DFT results

## bare GaAs(111)A(2×2) slab, neutral Ge atom on Ga's site, 1.66 nm² slab cell
r²SCAN+rVV10 results
Bader charge of the Ge atom (in the top atomic layer): 0.35 e
Bader charge of the Ge atom (in the third atomic layer): 0.46 e
Bader charge of the Ge atom (in the fifth atomic layer): 0.50 e

## clean rutile GeO2(110) surface, top Ge atom (originally bonded to 5 O) carrying 4 hfac (the surface has 4 H on its O atoms), lateral cell area of 1.43 nm²
r²SCAN+rVV10 results
remark: a state may be metastable; crowded by its periodic images; sensitive to the slab's thickness
Bader charge of the Ge atom: 2.63 e
total Bader charge of the ligands: -2.70 e
outward displacement of the Ge atom: 5.11 Å
number of the Ge atom's remaining bonds to the surface: 0